Q: What does GFN1-xTB (tight binding) give for AlB₅N₃P₃ in P6̄m2, hexagonal (remark: doubtful: it relaxed to a cell whose proportions differ from the given one's by over 8%)?
A: The calculated energy band gap is 0.0 eV.

Task: estimate the PBE result for CdO₆Zn₅ in Cm, monoclinic (uniaxial ε_[100] = +2%, ε⊥ = 0).
Answer: calculated energy band gap 0.4 eV

Task: estimate the HSE06 result for Cl₆KNb in F4̄3m, cubic ((001) plane strained biaxially by +1.6%).
Answer: calculated energy band gap 3.0 eV

Q: What does HSE03 give for Al2AsSb in R3m?
A: The calculated energy band gap is 0.9 eV.